DFT results

Task: estimate the r2SCAN result for NiIr in R-3m.
Answer: formation energy per atom 0.0 eV atom⁻¹

Task: estimate the r2SCAN result for the (100) surface of Nb8Mn12Be3Al in P2/m.
Answer: surface energy γ 2.4 J m-2

Q: What does r2SCAN give for tetragonal Pt$_{3}$Sn$_{2}$Zn$_{5}$ in P4/mmm, tetragonal?
A: The formation energy per atom is -0.2 eV atom⁻¹.

Task: estimate the r2SCAN result for triclinic MgSc$_{4}$Si$_{2}$ in P$\bar{1}$, triclinic.
Answer: density 3.00 g/cm³, E$_{compound}$ − E$_{competing}$ phases 28 meV/atom, cohesive energy per atom 4.48 eV atom⁻¹ and density of states at the Fermi energy 0.61 per eV per atom

Task: estimate the PBEsol result for orthorhombic MnRu$_{2}$ in Cmcm, orthorhombic.
Answer: density 11.48 g/cm³, E$_{compound}$ − E$_{competing}$ phases 20 meV/atom and density of states at the Fermi energy 0.93 per eV per atom

Q: What does r²SCAN+DMFT at 600 K with a fixed double counting give for cubic CoPdZn$_{2}$ in Fm$\bar{3}$m, cubic (double counting: fixed, bands: r2scan, kelvin: 600)?
A: The DMFT magnetic-ion character of the band-edge states (lesser of the two edge values, 0 if there is no gap or a broad band defines it) is 0.00 %.

Task: estimate the r²SCAN+rVV10 result for FeIn2Se4 in I-42m.
Answer: maximum local magnetic moment 3.33 μB, net magnetization 0.00 T and energy gain of the FM state over the most stable alternative spin configuration -11.4 meV per magnetic atom

Task: estimate the the learned potential PET-OMATPES, at its own relaxed structure and not DFT's result for triclinic In$_{2}$NiSb$_{3}$ in P$\bar{1}$, triclinic.
Answer: equilibrium volume predicted by a machine-learned interatomic potential 25.16 Å3/atom, formation energy ΔE$_{f}$ with structures relaxed and evaluated by a machine-learned interatomic potential -0.058 eV atom⁻¹ and MLIP energy above competing phases (MLIP-relaxed structures) 199 meV/atom

Task: estimate the r2SCAN result for tetragonal BeH$_{4}$Mg in I4$_{1}$/a, tetragonal.
Answer: cell volume per atom 8 Å3/atom

Task: estimate the r2SCAN result for monoclinic F$_{5}$InPd in P2$_{1}$/c, monoclinic.
Answer: maximum local magnetic moment 1.40 μB, net magnetization 0.00 T and energy gain of the FM state over the most stable alternative spin configuration -21 meV per magnetic atom

Task: estimate the r²SCAN+DMFT at 600 K with U = 7 eV and a fixed double counting result for tetragonal Fe$_{3}$Ni$_{4}$Zn in P4/mmm, tetragonal (u: 7.0, double counting: fixed, bands: r2scan, kelvin: 600).
Answer: DMFT magnetic-ion character of the band-edge states (lesser of the two edge values, 0 if there is no gap or a broad band defines it) 0.00 %

Task: estimate the r²SCAN+rVV10 result for Y2C3Sb in Pc.
Answer: density 5.15 g/cm³, E$_{compound}$ − E$_{competing}$ phases 79 meV/atom, cohesive energy per atom 6.37 eV atom⁻¹ and density of states at the Fermi energy 0.22 per eV per atom

Task: estimate the r2SCAN result for orthorhombic lanthanum indate.
Answer: calculated bandgap 3.5 eV

Task: estimate the r2SCAN result for NiTa2O6 in P42/mnm (plane: (0 0 1), along: 1 0 0).
Answer: peak shear stress of the perfect crystal on (001) along the a axis 19.6 GPa and shear strain corresponding to the ideal shear strength 35 %

Q: What does r2SCAN give for orthorhombic As$_{3}$Au$_{5}$CaNi in Cmc2$_{1}$, orthorhombic?
A: The net magnetic moment μ is 0.0 μB/atom.

Task: estimate the r2SCAN result for monoclinic In$_{2}$MgN$_{4}$Sr$_{2}$ in C2/m, monoclinic.
Answer: formation energy per atom -0.6 eV atom⁻¹

Q: What does PBEsol give for tetragonal Ga$_{5}$MnTi$_{2}$ in P4/mmm, tetragonal?
A: The density is 7.24 g/cm³, the E$_{compound}$ − E$_{competing}$ phases is 3 meV/atom and the density of states at the Fermi energy is 0.33 per eV per atom.

Task: estimate the r²SCAN+DMFT at 600 K with a fixed double counting, paramagnetic result for hexagonal Mn$_{3}$Mo$_{2}$Si in P6$_{3}$/mmc, hexagonal (double counting: fixed, bands: r2scan, kelvin: 600).
Answer: E$_{g}$ (DMFT, paramagnetic) 0.0 eV and largest screened local moment along one axis from paramagnetic DMFT 1.00 μB

Q: What does r2SCAN give for tetragonal FeIrMn$_{3}$Pd$_{3}$ in P4mm, tetragonal?
A: The cell volume per atom is 14 Å3/atom.

Q: What does r2SCAN give for HfZr3C2 in P4332?
A: The cell volume per atom is 17 Å3/atom.

Q: What does r²SCAN+rVV10 give for GeC in P21/m?
A: The formation energy per atom is 0.1 eV atom⁻¹.

Q: What does r²SCAN+rVV10 give for the (100) surface of Cs4SiTe4 in P-43m?
A: The ionization potential is 3.6 eV.

Q: What does r2SCAN give for Nb7Ge3 in I4/mcm?
A: The density is 8.37 g/cm³, the E$_{compound}$ − E$_{competing}$ phases is 113 meV/atom, the cohesive energy per atom is 6.01 eV atom⁻¹ and the density of states at the Fermi energy is 0.58 per eV per atom.

Task: estimate the r2SCAN result for rhombohedral B$_{6}$Er$_{2}$Mn$_{3}$Rh$_{4}$ in R$\bar{3}$m, rhombohedral (remark: 4f moments left out).
Answer: maximum local magnetic moment 3.78 μB, net magnetization 0.00 T, abs(P(E$_{F}$)) 0.00 % and energy gain of the FM state over the most stable alternative spin configuration -116 meV per magnetic atom